Computed values

| formula | space group | theory | remark | ΔH<sub>mix</sub> relative to Mg<sub>4</sub>SnS<sub>3</sub>Te<sub>2</sub> (R3m) and Mg<sub>4</sub>SnSe<sub>3</sub>Te<sub>2</sub> (R3m) [meV atom⁻¹] |
|---|---|---|---|---|
| Mg8Sn2Se5STe4 | Pm | WC | doubtful: it includes the strain energy of another functional's geometry | 1.199 |